{"formula": "CaAu3Al7", "sg": "R-3c", "case": "neutral Ca vacancy, 44-atom cell", "xc": "r2SCAN+D3(BJ)", "mean density of states in a window of roughly ±0.4 eV centred on EF [states/eV per atom]": 0.336}
{"formula": "Ti2PtSiGe", "sg": "Pmc2_1, #26", "xc": "HSE06", "theoretical VBM–CBM gap [eV]": 0.00}
{"formula": "VMo2", "sg": "I4/mmm, #139", "case": "(001) facet, 4.6 Å film", "xc": "r²SCAN", "γ_surf [J/m2]": 3.62}
{"formula": "TiCuAl", "sg": "P-6m2", "case": "neutral Al-on-Cu antisite, 36-atom cell", "xc": "HSE06", "mean density of states in a window of roughly ±0.4 eV centred on EF [states/eV per atom]": 0.479}
{"formula": "Pd6CuGa", "sg": "P4/mmm, #123", "case": "neutral antisite palladium on the gallium sublattice (PdGa), 32-atom cell, from the pure elements", "xc": "HSE06", "remark": "doubtful: it includes the strain energy of another functional's geometry", "formation energy E_f [eV]": 1.95}
{"formula": "Au2Cu", "sg": "P-62m", "xc": "HSE06", "mean density of states in a window of roughly ±0.2 eV centred on EF [states/eV per atom]": 0.227}
{"formula": "NiS2", "sg": "P21/c", "case": "sheet, 1 layer", "xc": "rVV10", "average electron effective mass [m_e]": 0.90}
{"formula": "ScAu4Zn3", "sg": "P4/mmm, #123", "case": "neutral antisite scandium on the gold sublattice (ScAu), 32-atom cell", "xc": "PBEsol", "mean density of states in a window of roughly ±0.4 eV centred on EF [states/eV per atom]": 0.393}